{"compound": "PbB₄O₇ (lead tetraborate)", "space_group": "Pmn2₁", "system": "neutral oxygen vacancy defect, O-rich", "method": "r2SCAN", "energy of formation [eV]": 6.18}
{"compound": "Be₂SeS", "space_group": "Pmc2₁", "method": "HSE06", "net magnetization [Bohr magnetons per atom]": 0.00}
{"compound": "GaVI₃", "space_group": "Cmcm", "method": "r2SCAN+rVV10", "electron DOS mass [m_0]": 2.14, "DOS effective mass md* for holes [m_0]": 1.68, "smallest vertical gap to the next band up among states near the conduction band edge [eV]": 0.19, "electron effective mass in the lightest direction [m_0]": 0.84, "largest principal value of the conduction-band effective mass tensor [m_0]": 4.12, "absolute CBM offset between spin channels [eV]": 0.63}
{"compound": "RaBa₂₃Bi₁₅O₆₀(NO₄)", "space_group": "R3m", "method": "r2SCAN", "net magnetization [Bohr magnetons per atom]": 0.00}
{"compound": "Y₆Mg₃O₂N₂Se₆F₂", "space_group": "P1̄", "method": "r2SCAN+rVV10", "atomic volume [Å³/atom]": 18.7}
{"compound": "Mg₈ZrHg₇(1 1 4)", "space_group": "Pmm2", "method": "r2SCAN", "remark": "on the second side of (114), next to Mg and Zr", "DFT-r2SCAN energy of side-by-side H₂ dissociation products [eV]": -0.80}
{"compound": "CaTh(PO₄)₂ (calcium thorium phosphate)", "space_group": "I4̄m2", "method": "r2SCAN", "atomic volume [Å³/atom]": 12.8}
{"compound": "zinc-blende GeSi", "space_group": "F-43m", "method": "r2SCAN", "net magnetization [Bohr magnetons per atom]": 0.00}
{"compound": "Li₈Ca₂Cu₁₉", "space_group": "P3̄m1", "method": "r2SCAN+rVV10", "atomic volume [Å³/atom]": 14.3}
{"compound": "Sc5Sb4Se", "space_group": "Immm", "system": "(010) surface", "method": "r2SCAN", "adsorption energy of intact H₂ (r²SCAN) [eV]": -0.18}
{"compound": "Li₄NiFeSc₄O₁₀", "space_group": "C2/c", "system": "neutral nickel vacancy defect", "method": "r2SCAN+U", "M_tot(with vacancy) − M_tot(pristine) [Bohr magnetons]": 4}
{"compound": "GdCu3Mn4O12", "space_group": "Im-3", "method": "r2SCAN", "remark": "the magnetic order is undecided", "highest magnetic moment on any atom [Bohr magnetons]": 6.91, "magnetization [T]": 0.18, "magnitude of the spin polarisation of the Fermi-level density of states [%]": 100, "energy by which FM order is favored over the best competing order [meV per magnetic atom]": -76}